Computed values

Within HSE06, CrRu5Si4 (space group P4/mmm) (remark: not the ground state) is found to have a calculated energy band gap of 0.00 eV.
Within LDA, Sb_Se in orthorhombic MgCd3SeTe3 (space group Amm2, No. 38) (1 out of 4) (remark: doubtful: it includes the strain energy of another functional's geometry) is found to have a substitutional energy of 1.85 eV.
tetragonal InGaAl2N4 (space group P-42c, No. 112) was studied in AM05, where its calculated maximum gap around the Fermi energy equals 2.122 eV and its calculated E_gap (HOMO-LUMO) equals 2.122 eV.
Within LDA, neutral vanadium on the Ni site (10-fold site) in tetragonal VNi5In (space group P4/mmm, No. 123) (28-atom supercell, elemental reference states) (remark: doubtful: it includes the strain energy of another functional's geometry) is found to have an E_form of 1.10 eV.
S_Br in cubic K2RuBr6 (space group Fm-3m, No. 225) (1 out of 24) was studied in LDA, where its electronic DOS in a window of about ±0.4 eV centered on the Fermi energy equals 0.555 states/eV per atom, its DOS spin polarization near E_F equals -45.03 %, its total spin moment m_s of the cell equals 4.996 μ_B and its largest on-site spin moment equals 1.377 μ_B.
V_Be^{0} (10-fold site) in rhombohedral Be17Hf2 (space group R-3m, No. 166) (38-site supercell, μ_Be at the Be-rich limit) was studied in PET-MAD-S 1.6 (machine-learned potential), where its E_form equals 1.72 eV.
The (010) facet of orthorhombic NbCuSn (space group Pnma, No. 62) (7.8 Å slab) was studied in r²SCAN+D3(BJ)-ATM, where its γ_surf equals 1.96 J m-2.
Within r2SCAN, the (110) facet of tetragonal Ti3CrRu4 (space group P4/mmm, No. 123) (10.7 Å slab) is found to have a magnetic moment per atom of 0.31 μ_B/atom.
Li_Ni in tetragonal ZrNi2Si2 (space group I4/mmm, No. 139) (1 out of 10) was studied in r²SCAN+rVV10, where its electronic DOS in a window of about ±0.4 eV centered on the Fermi energy equals 0.500 states/eV per atom.
Within AM05, a neutral Ba-on-K antisite in K2BaMo2O8 (space group R-3m) (26-atom cell, from the pure elements) (remark: doubtful: it includes the strain energy of another functional's geometry) is found to have an E_form of -0.81 eV.
Within vdW-DF3-opt1, a neutral Ge vacancy (next to 1 Si and 3 Sn) in Si7Ge2Sn5 (space group Cm) (42-atom cell, from the pure elements) (remark: doubtful) is found to have an E_form of 1.19 eV.
Within PBEsol, the (110) facet of cubic VRhSb (space group F-43m, No. 216) (4.2 Å slab) is found to have a mean NN distance of 2.403 Å, a film thickness (nucleus to nucleus) of 2.671 Å and a minimum distance between any two atoms of 2.299 Å.
Within PBEsol, I substituting for Se (site 3 of 3) in Tl2SiSe3 (space group P-1) (5.56% I) (remark: doubtful) is found to have a total spin moment m_s of the cell of 0.500 μ_B and a largest on-site spin moment of 0.057 μ_B.
An ultrathin sheet of orthorhombic ZrSnS4 (space group Pmc21, No. 26) (N = 2 layers) was studied in HLE17, where its calculated minimum direct band gap equals 1.204 eV.
Br substituting for I (2-fold site) in Cd3SbClI2 (space group Pm) (1 in 8) was studied in r2SCAN (remark: doubtful), where its lattice parameter a equals 7.372 Å.
Within r2SCAN, tetragonal ScCoAl5 (space group P4/mmm, No. 123) is found to have a lattice parameter a of 4.104 Å and a c-axis length of 6.622 Å.
Within HSE06, rhombohedral Na2TiTeO6 (space group R-3, No. 148) is found to have a calculated minimum direct band gap of 3.817 eV and a hole effective mass m_h* harmonically averaged over directions of 2.080 m₀.
Within r²SCAN+rVV10, La6Ni4N6Sb3P (space group Amm2) is found to have an electronic DOS in a window of about ±0.4 eV centered on the Fermi energy of 0.310 states/eV per atom.
Within MACE-MPA-0 (machine-learned potential), tetragonal Y2Pt2Pd4B (space group I4/mmm, No. 139) is found to have a ΔE_f of -0.93 eV per atom.
Within vdW-DF3-opt2, monoclinic ZrPt2S6 (space group C2/m, No. 12) is found to have a hole effective mass m_h* harmonically averaged over directions of 1.913 m₀.
Within HSE06, V_Cu^{0} in cubic CaAgCu4 (space group F-43m, No. 216) (24-atom supercell) is found to have an electronic DOS in a window of about ±0.4 eV centered on the Fermi energy of 0.298 states/eV per atom.
As substituting for O (6-fold site) in Ba4Ir2O9 (space group P-3m1) (1 in 18) was studied in r2SCAN, where its electronic DOS in a window of about ±0.4 eV centered on the Fermi energy equals 0.325 states/eV per atom, its DOS spin polarization near E_F equals -45.59 %, its total spin moment m_s of the cell equals 4.997 μ_B and its largest on-site spin moment equals 0.919 μ_B.
tetragonal RhPt2 (space group I41/amd, No. 141) was studied in HSE06 (remark: doubtful: it includes the strain energy of another functional's geometry), where its ΔE_f equals 0.00 eV per atom.
The (100) facet of tetragonal YMnNiGe2 (space group I-4m2, No. 119) (4.0 Å slab) was studied in r2SCAN, where its work function Φ equals 3.76 eV.
V_Pd^{0} (site 5 of 5) in tetragonal WPd12Sn3 (space group P4/mmm, No. 123) (32-atom supercell) was studied in r2SCAN, where its average outward displacement of the defect's nearest neighbors equals -0.032 Å and its greatest distance moved by any host atom equals 0.071 Å.
A neutral In-on-Cu antisite in CuIn2 (space group I41/acd) (24-atom cell) was studied in PBEsol, where its electronic DOS in a window of about ±0.4 eV centered on the Fermi energy equals 0.313 states/eV per atom.
Within optB88-vdW, Cu_Rh (site 2 of 3) in orthorhombic La2Rh4AgAs3 (space group C222, No. 21) (1 out of 12) (remark: doubtful: it includes the strain energy of another functional's geometry) is found to have a substitutional energy of 0.95 eV.
The (001) surface of Ta2WO6 (space group P42/mnm) (16.9 Å film) was studied in v2-sregTM, where its work function Φ equals 3.80 eV.
Within r2SCAN, Sb_W in monoclinic CaWO4 (space group C2/c, No. 15) (1 out of 4) is found to have a total spin moment m_s of the cell of 1 μ_B and a largest on-site spin moment of 0.229 μ_B.
The (010) facet of monoclinic BaYCuSe3 (space group P21/m, No. 11) (8.2 Å slab) was studied in PBEsol, where its calculated minimum direct band gap equals 1.619 eV.
The (10-10) surface of MgScCu2 (space group P63/mmc) (11.4 Å film) was studied in PBEsol, where its electronic DOS in a window of about ±0.2 eV centered on the Fermi energy equals 0.754 states/eV per atom.
Within PBEsol, tetragonal Cs2InBr5 (space group I4mm, No. 107) is found to have an elastic stiffness coefficient c33 of 14.13 GPa, an elastic stiffness coefficient c44 of 3.62 GPa, a frequency of the highest optical mode at Γ in the computed cell of 212.8 cm⁻¹, a Hill-averaged Poisson ratio of 0.343, a v_L (polycrystal) of 1.909 km/s and a polycrystalline transverse sound velocity of 0.933 km/s.